Calculated properties

H_i defect in amorphous In-Ga-Zn oxide, cation ratio In:Ga:Zn = 4:1:1 (sample #3, 174 atoms) was studied in DD-PBE0 + transition-state theory with r2SCAN prefactors (remark: a learned potential made the glass; the activation energy is too high, to judge by measurements), where its log10 of the defect diffusion coefficient in cm²/s for charge state +1 at 100 °C equals -17.5, its log10 of the defect diffusion coefficient in cm²/s for charge state +1 at 200 °C equals -14.4, its log10 of the defect diffusion coefficient in cm²/s for charge state +1 at 300 °C equals -12.3 and its log10 of the defect diffusion coefficient in cm²/s for charge state +1 at 400 °C equals -10.7.
interstitial H in amorphous In-Sn oxide (In:Sn = 5:1) (155-atom sample no. 5) was studied in r2SCAN + transition-state theory (remark: a learned potential made the glass; the activation energy is too high, to judge by measurements on In-Ga-Zn oxides), where its log10 of the defect diffusion coefficient in cm²/s for charge state +1 at 100 °C equals -19.7, its log10 of the defect diffusion coefficient in cm²/s for charge state +1 at 200 °C equals -16.0, its log10 of the defect diffusion coefficient in cm²/s for charge state +1 at 300 °C equals -13.6 and its log10 of the defect diffusion coefficient in cm²/s for charge state +1 at 400 °C equals -11.9.
O-vacancy defect in amorphous InGaZnO4 (sample #6, 168 atoms) was studied in HISS + transition-state theory with r2SCAN prefactors (remark: a learned potential made the glass; not checked against measurements), where its log10 D (cm²/s) at 100 °C, E_F at the CBM, with trapping in charge state 0 equals -21.3, its log10 D (cm²/s) at 200 °C, E_F at the CBM, with trapping in charge state 0 equals -17.2, its log10 D (cm²/s) at 300 °C, E_F at the CBM, with trapping in charge state 0 equals -14.6 and its log10 D (cm²/s) at 400 °C, E_F at the CBM, with trapping in charge state 0 equals -12.7.
Within HSE06 + transition-state theory with r2SCAN prefactors, interstitial H in amorphous In2O3 (in cells of 150 atoms) (sample #6, 150 atoms) (remark: a learned potential made the glass; the activation energy is too high, to judge by measurements on In-Ga-Zn oxides) is found to have a log10 of the defect diffusion coefficient in cm²/s for charge state +1 at 100 °C of -20.6, a log10 of the defect diffusion coefficient in cm²/s for charge state +1 at 200 °C of -16.4, a log10 of the defect diffusion coefficient in cm²/s for charge state +1 at 300 °C of -13.7 and a log10 of the defect diffusion coefficient in cm²/s for charge state +1 at 400 °C of -11.8.